First-principles data

* SnSb2Te4 [#166]: r²SCAN+rVV10 magnetic moment per atom 0.0 Bohr magnetons per atom
* Zr4O [R-3], (11-26) surface: GGA-PBEsol E_vac − E_F 3.8 eV
* ScZr6N8 [Fm-3m], neutral N vacancy, N-rich: r²SCAN formation energy E_f 3.5 eV
* CuIrHf [#74]: r²SCAN E_f -0.6 eV per atom
* Zn2Pd3Mg3 [#71]: r²SCAN density 7.07 g cm⁻³, ΔE vs. competing phases 22 meV atom⁻¹, cohesive energy 3.11 eV per atom, DOS at the Fermi level 0.24 per eV per atom
* GaMg2Li [#225], (111) facet: r²SCAN surface energy per unit area 0.7 J/m^2
* Ge2P2Se5 [#164]: HSE06+D3 magnetic moment per atom 0.0 Bohr magnetons per atom
* CrVO4-type VPO4 [Cmcm], (112) surface: r²SCAN+U+rVV10 surface energy per unit area 1.0 J/m^2
* Zr4HfN4 [#87]: r²SCAN E_f -1.7 eV per atom
* CeSiO4 [#141], (310) facet: r²SCAN surface energy per unit area 1.0 J/m^2
* double perovskite MoLa2LiO6: r²SCAN density 6.32 g cm⁻³, ΔE vs. competing phases 19 meV atom⁻¹, cohesive energy 6.22 eV per atom
* rhombohedral BiAlO3 [R3c]: G0W0@r²SCAN (with r²SCAN's spin-orbit coupling added) calculated lowest direct G₀W₀ quasiparticle gap including SOC 3.96 eV, smallest vertical gap minus band gap by single-shot GW including spin-orbit effects 0.06 eV
* GaYSe3 [#36]: G0W0 with spin-orbit coupling calculated band gap 2.5 eV
* InSbSe [Pm], (101) surface: r²SCAN (remark: may be polar) surface energy per unit area 0.3 J/m^2
* rutile GeO2 [#136]: G0W0@r²SCAN calculated minimum direct gap minus fundamental gap from G0W0, excluding exciton binding 0.00 eV
* V4BaO10 [#2]: r²SCAN+U (remark: the magnetic order is undecided) magnetic moment per atom 0.1 Bohr magnetons per atom
* AlMg2CuSe4 [#121]: HSE calculated band gap 2.7 eV
* NbOsSi [Pnma], (013) surface: r²SCAN E_vac − E_F 4.5 eV
* AlSmCaO4 [#107], (110) facet: r²SCAN (remark: about 1.6 eV less on a face of like energy; 4f levels left out) electron affinity χ from a semilocal functional 2.65 eV, semilocal IP 6.52 eV
* La2Mo2O9 [P1]: an optimally tuned hybrid with spin-orbit coupling calculated band gap 4.7 eV
* ScAu7Ba4F32 [#1]: r²SCAN E_f -2.4 eV per atom
* AgNa2Sb [#63]: HSE calculated band gap 1.1 eV
* FeSi-type RuSi, temperature: 300, doping: 20: r²SCAN with spin-orbit coupling conductivity effective mass at an electron concentration of 10²⁰ cm⁻³ and 300 K 1.62 m_0, n-type PF_max (300 K, τ = 10 fs) 62.2 μW/(cm K²), best-axis power factor S²σ at optimal electron doping at 300 K for a relaxation time of 10 fs 62.2 μW/(cm K²), transport effective mass of holes for p = 10²⁰ cm⁻³ at 300 K 2.05 m_0, p-type PF_max (300 K, τ = 10 fs) 20.3 μW/(cm K²), best-axis power factor S²σ at optimal hole doping at 300 K for a relaxation time of 10 fs 20.3 μW/(cm K²)
* V2SrO5 [#59]: r²SCAN+rVV10 cell volume per atom 13 Å³ per atom